Computed values

Crystal	Space group	Method	Result
Al1 Sn3 Sr1	I4mm	r2SCAN	magnitude of the Al quadrupole coupling constant 2.92 MHz; highest ν_NQR(Al) 0.876 MHz
B1 Rh1 W1	Cmcm	r2SCAN	magnitude of the B quadrupole coupling constant 0.383 MHz; highest ν_NQR(B) 0.203 MHz